Within G0W0 from r²SCAN, NaBa6Nb(BO3)6 [R-3] is found to have a bandgap calculated with G0W0 of 5.44 eV. Within G0W0 from r²SCAN, monoclinic Ga2 Se5 [No. 12] is found to have a bandgap calculated with G0W0 of 1.82 eV. orthorhombic Ba2 Ge5 N8 [No. 31] (against: water) was studied in G0W0 from r²SCAN, where its bandgap calculated with G0W0 equals 3.73 eV. AlGeSbO6 [P42nm] was studied in G0W0 from r²SCAN, where its bandgap calculated with G0W0 equals 4.79 eV.